Calculated properties

SiGe in C2/c, at p = 1 GPa | r2SCAN meta-GGA | calculated bandgap energy: 0.71 eV; vs experimental value: Si0.5Ge0.5 (alloy, amorphous): optical gap = 1.43 eV (film, hydrogenated a-Si,Ge:H, about 50 at.% Ge, magnetron sputtered, Tauc plot)
ZrGeSi$_{4}$N$_{8}$ in R3m | HSE06@PBE | calculated bandgap energy: 2.63 eV